DFT results

| formula | space group | case | functional | result | experiment |
|---|---|---|---|---|---|
| U2YS2 | P-3m1 | - | r²SCAN | calculated density 10.08 g cm⁻³; energy above the convex hull of competing phases 257 meV per atom; cohesive energy 5.54 eV per atom; density of states at the Fermi level 0.88 per eV per atom | - |
| Zr2GeTe2 | R-3m | - | GGA-PBE | calculated density 6.35 g cm⁻³; cohesive energy 5.04 eV per atom; density of states at the Fermi level 0.32 per eV per atom | - |
| Cs2C7N10 | P1 | - | r²SCAN+rVV10 | calculated density 2.93 g cm⁻³; energy above the convex hull of competing phases 40 meV per atom; cohesive energy 5.59 eV per atom | - |
| Ni4Cu3CaO12 | Im-3 | NSP calculation | r²SCAN | calculated density 6.06 g cm⁻³; cohesive energy 4.44 eV per atom; density of states at the Fermi level 0.476 per eV per atom | - |
| delafossite copper indium oxide | R-3m | - | GGA-PBE | calculated density 6.14 g cm⁻³; energy above the convex hull of competing phases 6 meV per atom; cohesive energy 4.14 eV per atom | - |
| Sr(OH)Cl·2H2O | Cm | - | r²SCAN+rVV10 | calculated density 2.31 g cm⁻³; cohesive energy 3.91 eV per atom | - |
| InNaRb2F6 | C2/c | - | r²SCAN | calculated density 3.81 g cm⁻³; cohesive energy 3.95 eV per atom | - |
| Na2CuNiO4 | C2/m | - | r²SCAN+U | calculated density 4.66 g cm⁻³; energy above the convex hull of competing phases 27 meV per atom | - |
| USc4N5 | I4/mmm | - | r²SCAN | calculated density 6.68 g cm⁻³; energy above the convex hull of competing phases 51 meV per atom; cohesive energy 6.55 eV per atom; density of states at the Fermi level 0.27 per eV per atom | - |
| SnNbTiMg | Pmmm | - | r²SCAN | calculated density 6.19 g cm⁻³; cohesive energy 4.13 eV per atom; density of states at the Fermi level 0.76 per eV per atom | - |
| Lu2PH3 | P-3m1 | - | r²SCAN | calculated density 8.79 g cm⁻³; energy above the convex hull of competing phases 35 meV per atom; cohesive energy 4.20 eV per atom | - |
| IrAl2 | I4/mmm | - | r²SCAN | calculated density 9.63 g cm⁻³; energy above the convex hull of competing phases 120 meV per atom; cohesive energy 5.53 eV per atom; density of states at the Fermi level 0.29 per eV per atom | - |
| Ni2KP2 | Cmcm | - | r²SCAN+rVV10 | calculated density 3.92 g cm⁻³; cohesive energy 4.15 eV per atom; density of states at the Fermi level 0.274 per eV per atom | - |
| Tl3KCl4 | Pm-3m | - | r²SCAN+rVV10 | calculated density 5.18 g cm⁻³; energy above the convex hull of competing phases 29 meV per atom; cohesive energy 3.11 eV per atom | - |
| V2CsAsO8 | P-3 | - | r²SCAN | calculated density 3.76 g cm⁻³; energy above the convex hull of competing phases 14 meV per atom; cohesive energy 5.13 eV per atom | - |
| Be2CO4 | I-42d | - | GGA-PBE | calculated density 3.16 g cm⁻³; energy above the convex hull of competing phases 256 meV per atom; cohesive energy 5.86 eV per atom | - |
| InK3BrCl3 | Pm-3m | - | r²SCAN | calculated density 2.65 g cm⁻³; energy above the convex hull of competing phases 33 meV per atom; cohesive energy 3.11 eV per atom | - |
| LaNa3Sb2 | Pmn21 | - | r²SCAN+rVV10 | calculated density 4.21 g cm⁻³; energy above the convex hull of competing phases 52 meV per atom; cohesive energy 3.03 eV per atom | - |
| Co2ScSi2 | Pbcm | - | r²SCAN | calculated density 5.71 g cm⁻³; energy above the convex hull of competing phases 81 meV per atom; cohesive energy 5.20 eV per atom; density of states at the Fermi level 0.48 per eV per atom | - |
| Cu7Ag2O8 | Pmmm | - | r²SCAN | calculated density 6.74 g cm⁻³; energy above the convex hull of competing phases 50 meV per atom; cohesive energy 3.89 eV per atom | - |
| thallous nitrite | Cmc21 | - | r²SCAN | calculated density 5.90 g cm⁻³; cohesive energy 3.57 eV per atom | TlNO2 (Pm-3m): density = 5.7 g/cm³ (298 K) |
| PtAcSb | P63/mmc | - | r²SCAN+rVV10 | calculated density 11.16 g cm⁻³; cohesive energy 5.56 eV per atom; density of states at the Fermi level 0.19 per eV per atom | - |
| Be5Cu2Pd2Fe | P4/mmm | - | r²SCAN | calculated density 7.12 g cm⁻³; energy above the convex hull of competing phases 68 meV per atom; cohesive energy 4.22 eV per atom; density of states at the Fermi level 0.32 per eV per atom | - |
| Ti2CsF6 | C2/c | - | r²SCAN+U | calculated density 3.75 g cm⁻³ | - |